Computed values

gas-phase reaction Ca(NH2)2 → Ca(NH2) + NH2; PBE0-D3(BJ) (remark: not checked against measurements); bond dissociation energy at 298 K (as an enthalpy): 305.5 kJ/mol; reaction entropy at 298 K and 1 bar: 129 J/(mol K)
clean Si(001)-2×1, band of the antisymmetric deformation of GeH3 bonded to Ge (2 modes per cell) at the reacting site after the step GeH4(g) → GeH3* + H* (at neighbouring atoms of two dimers in one row (bare Ge and bare Ge)), 2.4 nm² cell; rev-vdW-DF2 (remark: the product may have lower forms); harmonic vibrational frequency (intensity-weighted average): 844 cm^-1
the gas-phase reaction WOI4 → WI4 + O; ωB97M(2)//PBE0-D3(BJ) (remark: not checked against measurements); molar reaction enthalpy at 298 K: 563.7 kJ/mol
wz-GaN:Ca,Ti with 8.33% Ca and 8.33% Ti as percentages of all cation sites, stress-free, one quasi-random Ga40Ca4Ti4N48 cell; r2SCAN+rVV10; Q_Bader(Ga), mean: 1.65 e; Q_Bader(Ca), mean: 1.45 e; Q_Bader(Ti), mean: 2.05 e; Q_Bader(N), mean: -1.67 e
gas-phase dissociation InMe(NHtBu) → In(NHtBu) + CH3; B2GP-PLYP-D3(BJ)//ωB97X-D3(BJ) (remark: not checked against measurements); bond dissociation energy (BDE) at 0 K: 0.67 eV
O-site N dopant in amorphous InGaZnO (In/Ga/Zn = 2/1/1), at an O site originally bonded to Zn at 1.91 Å, Zn at 1.95 Å, In at 2.18 Å, In at 2.28 Å, Fermi level at the conduction band minimum, against ½N2 and ½O2; r2SCAN (remark: a learned potential made the glass; not checked against measurements, and a related check on crystals missed; a single hole may be bound too weakly; one site in one model); charged-state formation energy (q = 0): 4.65 eV
wurtzite ZnO (P63mc), N on O's site next to interstitial H, charge 0, Cs symmetry, local vibrational mode: the 3rd highest of 3, a bend or wag of H across its bond to N; HSE06 at r2SCAN's lattice; harmonic wavenumber ν̃: 786 cm^-1
the reaction CHCHCHC* → CHCHCH* + C* on Si-terminated tetragonal MoSi2(112); rev-vdW-DF2 (remark: not checked against measurements; the surface itself rearranges); ΔEr (each adsorbed species calculated separately): 1.12 eV
cubic calcium fluoride, Ti_i defect; r2SCAN (remark: the spin is unsure; a lower state may be missing); N_unpaired (q = +2): 2; N_unpaired (q = +1): 1; N_unpaired (q = 0): 0.0; local magnetic moment on the Ti atom in charge state +2, within its PAW sphere: 1.68 μ_B; local magnetic moment on the Ti atom in charge state +1, within its PAW sphere: 0.83 μ_B
tetragonal-phase (P4mm) BaTiO3(001) with NiO2-terminated LaNiO3(001) top and bottom contacts shorted together, 17 cation planes thick, ending in BaO, cubic perovskite LaNiO3 strained to fit the film, abrupt single-domain model, at the interface that the polarization points toward; r2SCAN+rVV10 (remark: not checked against measurements); interfacial O–Ni contact density (O in the film, Ni in the electrode): 6.4 per nm²; shortest O(film)–Ni(electrode) distance: 1.93 Å; average contact length d_avg from oxygen in the film to nickel in the electrode: 1.93 Å; interfacial Ba–O contact density (Ba in the film, O in the electrode): 25.4 per nm²; shortest Ba(film)–O(electrode) distance: 2.80 Å; average contact length d_avg from barium in the film to oxygen in the electrode: 2.80 Å
single substitutional Si impurity in the surface plane of Ir(100); rev-vdW-DF2 (remark: this method missed its lab check on pure metals; the real surface reconstructs, unlike this one); Si-for-Ir substitution energy vs. solid silicon and iridium: -1.19 eV; energy of the impurity at this site relative to the same kind of site 3.8 Å deep (negative means more stable here): -1.06 eV
pair of bare Ru(0001) and, as its reference, amorphous Al2O3 with 7.2 OH/nm², initial uptake of RuO4 with no inhibitor, precursor at 10 Pa; transition-state theory on rev-vdW-DF2//r2SCAN+rVV10 (no better than guessing on published processes) (remark: this method missed its lab check on sticking probabilities; first steps on ideal surfaces, not a film's selectivity; one patch of a glass that a learned potential made; the limits are for a further step that takes 1 s or no time; the slab has a lower form; this approach missed its lab check on selectivity; uptake on Ru(0001) may be too high); lower bound on log10(r_uptake on Ru(0001) / r_uptake on Al2O3) at 150 °C: 10.5; lower bound on log10(r_uptake on Ru(0001) / r_uptake on Al2O3) at 250 °C: 9.3; lower bound on log10(r_uptake on Ru(0001) / r_uptake on Al2O3) at 350 °C: 8.4; upper limit of the common logarithm of the uptake rate on Ru(0001) divided by that on Al2O3, 150 °C: 16.9; upper limit of the common logarithm of the uptake rate on Ru(0001) divided by that on Al2O3, 250 °C: 17.1; upper limit of the common logarithm of the uptake rate on Ru(0001) divided by that on Al2O3, 350 °C: 17.2